First-principles data

With rev-vdW-DF2, we obtain for formation of cyclo[C(CC)CCHCHCHCH]* and H* from cyclo[C(CC)CHCHCHCHCH]* on the Mo(111) facet (remark: not checked against measurements) an energy change of the surface reaction, each species adsorbed on its own of -0.25 eV. Calculations on the decomposition of surface-bound CH3C(O)CHCCHC to surface-bound CH2C(O)CHCCHC and hydrogen adatom on Ru(0001) with optB88-vdW//rev-vdW-DF2 (remark: not checked against measurements) yield an energy change of the surface reaction, each species adsorbed on its own of -0.23 eV.